Simulation summary

| Crystal | System | Functional | Remark | Result |
|---|---|---|---|---|
| reaction Ru(PhEt)(chd)* → Ru(chd)* + PhEt* on Ru(0001) precovered with 10.1 H per nm² | 1.59 nm² cell, PhEt: ethylbenzene, chd: 1,3-cyclohexadiene | harmonic transition-state theory on optB88-vdW//rev-vdW-DF2 | the same calculation in rev-vdW-DF2 missed its lab check on clean surfaces' barriers; the search may have missed a lower arrangement of the layer; the path may rise further; only an estimate, as no saddle converged; may be too fast, as any rise to the separated fragments isn't counted | log10 of the forward rate constant in s⁻¹ (200 °C) -0.4; log10 of the forward rate constant in s⁻¹ (300 °C) 1.8; log10 of the forward rate constant in s⁻¹ (400 °C) 3.4 |
| *CH3CHC(C)O → *CH2CHC(C)O + *H over Mo(321) | - | harmonic transition-state theory on RPBE//rev-vdW-DF2 | - | log10 of the forward rate constant in s⁻¹ (200 °C) 9.3; log10 of the forward rate constant in s⁻¹ (300 °C) 10.0; log10 of the forward rate constant in s⁻¹ (400 °C) 10.5; log10 of the backward rate constant in s⁻¹ (300 °C, per site at unit coverages) 2.4 |